First-principles data

r2SCAN+rVV10 gives a wurtzite GaN(0001) capacitor with short-circuited Nb(110) electrodes (8-cation-layer film, bcc Nb coherently strained to the film, monodomain) (remark: not checked against measurements) an algebraically smaller principal strain of the electrode made commensurate with the film (compression negative) of -3.5 % and a maximum principal strain of the electrode matched to the film (tensile positive) of -1.5 %.
r2SCAN+rVV10 gives a shorted capacitor of polar (Pca21) Hf0.5Zr0.5O2 (001) between ZrN(110) electrodes (8 cation planes thick, ordered alloy, rock-salt ZrN strained to fit the film, abrupt single-domain model, polarization counted from cubic fluorite) (remark: not checked against measurements) an algebraically smaller principal strain of the electrode made commensurate with the film (compression negative) of -6.4 % and a maximum principal strain of the electrode matched to the film (tensile positive) of -4.7 %.